DFT results

Compound, Case, Method, Remark, Result
c-[C(O)CCHCHCHCHCHCH]* + O* → c-[C(O)CCCHCHCHCHCH]* + OH* on Cu(111), -, harmonic transition-state theory on r2SCAN+rVV10//rev-vdW-DF2, the same calculation in rev-vdW-DF2 missed its lab check on barriers, "log10 of the forward rate constant in s⁻¹ (200 °C, per site at unit coverages) 0.7; log10 of the forward rate constant in s⁻¹ (300 °C, per site at unit coverages) 3.0; log10 of the forward rate constant in s⁻¹ (400 °C, per site at unit coverages) 4.7; log10 of the backward rate constant in s⁻¹ (300 °C, per site at unit coverages) 2.4"
the reaction Ru(acac)3* + H* → Ru(acac)2* + Hacac* on Al-terminated RuAl(100), "Hacac: acetylacetone (enol), acac: acetylacetonate", harmonic transition-state theory on rev-vdW-DF2, "this method missed its lab check on barriers; the path may rise further; only an estimate, as no saddle converged", "log10 of the forward rate constant in s⁻¹ (200 °C, per site at unit coverages) 10.4; log10 of the forward rate constant in s⁻¹ (300 °C, per site at unit coverages) 10.7; log10 of the forward rate constant in s⁻¹ (400 °C, per site at unit coverages) 10.9; log10 of the backward rate constant in s⁻¹ (300 °C, per site at unit coverages) -25.0"
O-elimination step cyclo[C(O)CCHCH2CCHCHCH2]* → cyclo[CCCH2CHCHCCH2CH]* + O* on an Rh(211) slab, -, harmonic transition-state theory on rev-vdW-DF2, this method missed its lab check on barriers, "log10 of the forward rate constant in s⁻¹ (200 °C) 5.9; log10 of the forward rate constant in s⁻¹ (300 °C) 7.1; log10 of the forward rate constant in s⁻¹ (400 °C) 7.9; log10 of the backward rate constant in s⁻¹ (300 °C, per site at unit coverages) 5.1"
dissociation of adsorbed AlHF2 into AlHF* and F* on Al-terminated Al3Ti(110), -, harmonic transition-state theory on optB88-vdW//rev-vdW-DF2, the same calculation in rev-vdW-DF2 missed its lab check on barriers, "log10 of the forward rate constant in s⁻¹ (200 °C) 6.6; log10 of the forward rate constant in s⁻¹ (300 °C) 7.7; log10 of the forward rate constant in s⁻¹ (400 °C) 8.5; log10 of the backward rate constant in s⁻¹ (300 °C, per site at unit coverages) 11.5; log10 of the reaction probability per collision from the gas (300 °C) 0.0"
the reaction Zn(C2H5)* + RuCl4* → Zn(C2H5)Cl* + RuCl3* on Ru(0001), -, harmonic transition-state theory on RPBE//rev-vdW-DF2, DFT didn't follow the whole path; a reactant or product has no intact minimum, "log10 of the forward rate constant in s⁻¹ (200 °C, per site at unit coverages) -12.5; log10 of the forward rate constant in s⁻¹ (300 °C, per site at unit coverages) -8.0; log10 of the forward rate constant in s⁻¹ (400 °C, per site at unit coverages) -4.8"
CH2C(a) → CHC(a) + H(a) on the Al-terminated (001) face of θ-CuAl2, -, harmonic transition-state theory on RPBE//rev-vdW-DF2, -, log10 of the forward rate constant in s⁻¹ (200 °C) -1.1; log10 of the forward rate constant in s⁻¹ (300 °C) 1.5; log10 of the forward rate constant in s⁻¹ (400 °C) 3.2
elementary step WBr5* + * → WBr4* + Br* on W(110), -, harmonic transition-state theory on RPBE//rev-vdW-DF2, it probably has a faster way to split; further bonds break past the saddle, "log10 of the forward rate constant in s⁻¹ (200 °C) 11.8; log10 of the forward rate constant in s⁻¹ (300 °C) 11.9; log10 of the forward rate constant in s⁻¹ (400 °C) 12.0; log10 of the backward rate constant in s⁻¹ (300 °C, per site at unit coverages) 2.9; log10 of the reaction probability per collision from the gas (300 °C) 0.0"
reaction Ni(CH2CCH2)* → Ni* + CH2CCH2* on Ni-terminated δ-Ni2Si(100) (axes b < a < c), -, harmonic transition-state theory on rev-vdW-DF2, this method missed its lab check on barriers, "log10 of the forward rate constant in s⁻¹ (200 °C) 8.7; log10 of the forward rate constant in s⁻¹ (300 °C) 9.4; log10 of the forward rate constant in s⁻¹ (400 °C) 9.9; log10 of the backward rate constant in s⁻¹ (300 °C, per site at unit coverages) 10.5"
reaction SiH2Cl* → SiH2* + Cl* on Si-terminated ZrSi2(021) (axes c < a < b), -, harmonic transition-state theory on RPBE//rev-vdW-DF2, "the barrier may be too low, as DFT didn't follow the whole path", "log10 of the forward rate constant in s⁻¹ (200 °C) 6.7; log10 of the forward rate constant in s⁻¹ (300 °C) 7.6; log10 of the forward rate constant in s⁻¹ (400 °C) 8.3; log10 of the backward rate constant in s⁻¹ (300 °C, per site at unit coverages) 4.4"
reaction Ti(N(CH3)2)4* → Ti(CH3NCH2)(N(CH3)2)3* + H* on Si-terminated C54-TiSi2(111) precovered with 8.8 Si per nm², simulation cell of 1.82 nm² in the surface plane, harmonic transition-state theory on rev-vdW-DF2, "this method missed its lab check on clean surfaces' barriers; the barrier may be far too high, as the path may not begin at the reactant's lowest pose; the search may have missed a lower arrangement of the layer; may be too fast, as any rise to the separated fragments isn't counted", log10 of the forward rate constant in s⁻¹ (200 °C) 2.5; log10 of the forward rate constant in s⁻¹ (300 °C) 4.6; log10 of the forward rate constant in s⁻¹ (400 °C) 6.0; log10 of the reaction probability per collision from the gas (300 °C) -2.1
the reaction CH2CH(CH)O* → CH2CHO* + CH* on Ir(111), -, harmonic transition-state theory on optB88-vdW//rev-vdW-DF2, the same calculation in rev-vdW-DF2 missed its lab check on barriers, "log10 of the forward rate constant in s⁻¹ (200 °C) 8.8; log10 of the forward rate constant in s⁻¹ (300 °C) 9.5; log10 of the forward rate constant in s⁻¹ (400 °C) 10.1; log10 of the backward rate constant in s⁻¹ (300 °C, per site at unit coverages) -0.4"
"surface reaction SiClN(CH3)2_ads → N(CH3)2_ads + SiCl_ads on CoSi2(111), Si termination", -, harmonic transition-state theory on rev-vdW-DF2, this method missed its lab check on barriers, "log10 of the forward rate constant in s⁻¹ (200 °C) 7.9; log10 of the forward rate constant in s⁻¹ (300 °C) 8.8; log10 of the forward rate constant in s⁻¹ (400 °C) 9.4; log10 of the backward rate constant in s⁻¹ (300 °C, per site at unit coverages) 9.8"
HCOOH(ads) → HCOO(ads) + H(ads) on Mo(110) at a F precoverage of 10.7 nm⁻², simulation cell of 1.12 nm² in the surface plane, harmonic transition-state theory on r2SCAN+rVV10//rev-vdW-DF2, "the same calculation in rev-vdW-DF2 missed its lab check on clean surfaces' barriers; the layer rearranges into a higher form than its reference, and a lower one may exist; the layer has a lower arrangement that the search missed; the barrier may be too high, as the path starts above the reactants' lowest state", "log10 of the forward rate constant in s⁻¹ (200 °C) 5.0; log10 of the forward rate constant in s⁻¹ (300 °C) 6.6; log10 of the forward rate constant in s⁻¹ (400 °C) 7.7; log10 of the backward rate constant in s⁻¹ (300 °C, per site at unit coverages) -3.5"
dissociation of Mo(HCl)(NH2)* into Mo(NH2)* and HCl* on Mo/N-terminated β-Mo2N(001), -, harmonic transition-state theory on optB88-vdW//rev-vdW-DF2, "the same calculation in rev-vdW-DF2 missed its lab check on barriers; only an estimate, as no saddle converged; further bonds break past the saddle", "log10 of the forward rate constant in s⁻¹ (200 °C) 9.7; log10 of the forward rate constant in s⁻¹ (300 °C) 10.3; log10 of the forward rate constant in s⁻¹ (400 °C) 10.7; log10 of the backward rate constant in s⁻¹ (300 °C, per site at unit coverages) 10.3"
surface step Si2H6* + Br* ⟶ SiH3SiH2* + HBr* on NbSi2(10-12) terminated by Si, -, harmonic transition-state theory on optB88-vdW//rev-vdW-DF2, the same calculation in rev-vdW-DF2 missed its lab check on barriers, "log10 of the forward rate constant in s⁻¹ (200 °C, per site at unit coverages) -1.7; log10 of the forward rate constant in s⁻¹ (300 °C, per site at unit coverages) 1.0; log10 of the forward rate constant in s⁻¹ (400 °C, per site at unit coverages) 3.0; log10 of the backward rate constant in s⁻¹ (300 °C, per site at unit coverages) 9.0"
SiO dissociation step on Co/Si-terminated CoSi(100) (SiO(a) → O(a) + Si(a)), -, harmonic transition-state theory on rev-vdW-DF2, this method missed its lab check on barriers, "log10 of the forward rate constant in s⁻¹ (200 °C) 6.7; log10 of the forward rate constant in s⁻¹ (300 °C) 7.8; log10 of the forward rate constant in s⁻¹ (400 °C) 8.6; log10 of the backward rate constant in s⁻¹ (300 °C, per site at unit coverages) 12.0; log10 of the reaction probability per collision from the gas (300 °C) 0.0"